Ca$_3$Mg$_7$Pt$_4$ [C2/m]; r²SCAN; hyperbolic window width: 0.00 eV; ⟨ε$_2$^inter⟩ (800–2500 nm): 44
cerium gold silicide (CeAu4Si2) [Cmmm]; r²SCAN; hyperbolic window width: 0.00 eV; ⟨ε$_2$^inter⟩ (800–2500 nm): 35
Pt$_{14}$CuGe [Cmmm]; r²SCAN; hyperbolic window width: 0.00 eV; ⟨ε$_2$^inter⟩ (800–2500 nm): 54
Y$_2$NiSn$_6$ [Cmmm]; r²SCAN; hyperbolic window width: 0.00 eV; ⟨ε$_2$^inter⟩ (800–2500 nm): 38
Ba$_2$Zn$_2$Al [C2/m]; r²SCAN; hyperbolic window width: 0.00 eV; ⟨ε$_2$^inter⟩ (800–2500 nm): 28
Sc$_6$AsSe$_3$S$_2$ [C2/m]; r²SCAN; hyperbolic window width: 0.28 eV; ⟨ε$_2$^inter⟩ (800–2500 nm): 16
MgPt$_6$Zn$_8$ [R$\bar{3}$]; r²SCAN; hyperbolic window width: 0.00 eV; ⟨ε$_2$^inter⟩ (800–2500 nm): 41
BaNi$_2$Cu [R$\bar{3}$m]; r²SCAN; hyperbolic window width: 0.19 eV; ⟨ε$_2$^inter⟩ (800–2500 nm): 18
ScNbMo14 [Cmmm]; r²SCAN; hyperbolic window width: 0.00 eV; ⟨ε$_2$^inter⟩ (800–2500 nm): 46
Sc3Mg2Cu2 [Cmmm]; r²SCAN; hyperbolic window width: 0.00 eV; ⟨ε$_2$^inter⟩ (800–2500 nm): 39
Sc$_2$RhSi [Amm2]; r²SCAN; hyperbolic window width: 0.00 eV; ⟨ε$_2$^inter⟩ (800–2500 nm): 39
La$_2$Ni$_3$RhGa$_4$ [P$\bar{4}$m2]; r²SCAN; hyperbolic window width: 0.00 eV; ⟨ε$_2$^inter⟩ (800–2500 nm): 44